[SevenNet-l3i5 (machine-learned potential)] CaPdAlSi2 (space group I-4m2), +3.6% biaxial strain in the (100) plane, other dimensions held (remark: without LO-TO splitting): highest zone-center phonon = 340 cm-1
[PBEsol] Cu3Ga (space group I4/mmm): density of states within about 0.2 eV of the Fermi level = 0.298 states/eV per atom, mean Fermi velocity = 10.90 10⁵ m/s
[MS2] NbNi (space group P4/mmm), on the lattice of VNi: magnetic moment = 0.0 μB/atom
[N12] TaVSn (space group Imma), on the lattice of TaVGa: density of states within about 0.2 eV of the Fermi level = 0.745 states/eV per atom
[r2SCAN+SOC] Rb₂AcBiS₄ (space group P2/m), P = 4 GPa: volume = 28 Å³/atom
[PBEsol] KAgC₂N₂ (space group C2/m): density = 2.338 g/cm³, mean distance to the nearest neighbour = 1.585 Å, mean distance from K to its 6 nearest neighbours = 2.828 Å [expt.: KAgC2N2 (P-31c): density = 2.36 g/cm³]
[DD-PBE0] ordered AgMg₀.₅Hg₀.₅F₃ (space group R3), in the Na₂MgHgF₆ lattice: calculated smallest direct gap = 4.995 eV
[PBEsol] Ta₂Nb₄CN₂ (space group C2): resistivity at 300 K = 22 μΩ cm
[LDA] LaTiCu₂Ga (space group I4̄m2), in the LaTiIr₂Ga lattice: calculated band gap = 0.0 eV
[mBEEF] Rb₂H₂Te (space group C2/c), biaxial ε∥ = +1.6%, (100) plane: volume = 32 Å³/atom
[HSE06] K₂GaBC₂ (space group C2/m): density of states within about 0.4 eV of the Fermi level = 0.044 states/eV per atom, energy of mixing from KBC and KGaC in the P63/mmc structure = 123.5 meV/atom
[SevenNet-l3i5 (machine-learned potential)] Sr₂HfPtO₆ (space group C2/m): lowest optical phonon at the zone centre (negative if imaginary) = 48.49 cm⁻¹